DFT results

- OH-terminated α-cristobalite SiO2(101) with 4.9 single Si-OH groups per nm², band of the O-H stretch of hydrogen-bonded OH bonded to Si (mixed with the O-H stretch of hydrogen-bonded OH bonded to Ge; the lower in wavenumber of 2 such; one mode per cell) at the reacting site before the step Ge-O-H* + HfCl4 → Ge-O-HfCl3* + HCl (earlier: GeCl4 binds at O-H and loses Cl as HCl, then H2O replaces the grafted group's Cl with OH, releasing HCl (three times)), in-plane cell area of 1.6 nm²: PBEsol (remark: not checked against measurements) absolute IR intensity A per cell (E-field perpendicular to the surface) 150 km/mol